{"compound": "PbSiTeO6", "space_group": "P312", "method": "DFT-HSE06", "formation energy [eV per atom]": -1.64}
{"compound": "Ru2TaGe", "space_group": "C2/m", "method": "DFT-r2SCAN", "formation energy [eV per atom]": -0.41}
{"compound": "Na3AgO2", "space_group": "Ibam", "method": "DFT-r2SCAN", "formation energy [eV per atom]": -1.16}
{"compound": "Rb2Th2O5", "space_group": "C2/m", "method": "DFT-PBE", "formation energy [eV per atom]": -2.91}
{"compound": "ScRu3C", "space_group": "Pm-3m", "method": "r2SCAN+rVV10", "formation energy [eV per atom]": -0.30}
{"compound": "HgGaAlTe4", "space_group": "I-4", "method": "r2SCAN+rVV10", "formation energy [eV per atom]": -0.40}
{"compound": "Sr2Mg3CdAs4", "space_group": "Cm", "method": "r2SCAN+rVV10", "formation energy [eV per atom]": -1.07}
{"compound": "LiMgPd2", "space_group": "P4/mmm", "method": "DFT-r2SCAN", "formation energy [eV per atom]": -0.59}